DFT results

Calculations on In$_{5}$RhHf (P4/mmm) (at 2 GPa) with DFT-r2SCAN yield an a-axis length of 4.538 Å, a cell parameter along the c axis of 7.187 Å, a crystallographic density D$_{x}$ of 9.597 g cm⁻³, an avg. NN distance r$_{NN}$ of 2.824 Å, a shortest Rh–X distance (X in the first shell) of 2.716 Å and a longest Rh bond length in the first coordination shell of 2.716 Å. With r2SCAN+rVV10, we obtain for MgNi2Ga (P4/mmm) a cell volume per atom of 12.7 Å^3/atom. With DFT-PBEsol, we obtain for Ta5Au3 (P4/mmm) a lowest ω$_{opt}$(Γ) (< 0 if imaginary) of 37.16 cm^-1. Calculations on Ti$_{3}$Hf$_{3}$S$_{2}$Se$_{10}$ (Cm) with SevenNet-l3i5 (machine-learned potential) (remark: doubtful: it includes the strain energy of another functional's geometry) yield an enthalpy of formation of -1.24 eV atom⁻¹.